Q: What does DFT (r2SCAN) give for a W-on-In substitution (WIn) in copper indium telluride (CuInTe2) (I-42d) (doped with 25% tungsten)?
A: The net spin magnetization integrated over the cell is 1.083 Bohr magnetons and the largest atomic spin magnetic moment is 0.822 Bohr magnetons.

Task: estimate the DFT (r2SCAN) result for an In-on-Hf substitution (InHf) in tetragonal perovskite strontium hafnate (sublattice concentration 1/6).
Answer: net spin magnetization integrated over the cell 1 Bohr magnetons and largest atomic spin magnetic moment 0.198 Bohr magnetons

Task: estimate the DFT (PBEsol) result for MgBeCd2Te4 (Cm).
Answer: formation energy -0.44 eV atom⁻¹

Q: What does DD-r2SCANH give for Ni substituting for Si in Si2CN4 (Aea2) (25% Ni)?
A: The theoretical largest E_g near the Fermi energy is 2.719 eV, the theoretical HOMO-LUMO gap is 1.576 eV and the largest atomic spin magnetic moment is 2.010 Bohr magnetons.

Task: estimate the DFT (r2SCAN) result for the (010) face of Y2Cr2C3 (C2/m) (6.7 Å thick).
Answer: density of electronic states g(E) within roughly 0.2 eV on either side of the Fermi level 0.590 states/eV per atom

Q: What does PBEsol+DMFT give for the (110) surface of Ta3WMo2 (P4/mmm) (4.5 Å film)?
A: The theoretical energy gap is 0.00 eV.

Q: What does r2SCAN-L give for the (110) face of La8Ag2Al (C2/m) (9.8 Å thick)?
A: The density of electronic states g(E) within roughly 0.2 eV on either side of the Fermi level is 1.369 states/eV per atom.

Q: What does DFT (PBEsol) give for the (11-20) surface of Ba2CaBiO6 (R-3) (6.1 Å film)?
A: The density of electronic states g(E) within roughly 0.2 eV on either side of the Fermi level is 1.129 states/eV per atom.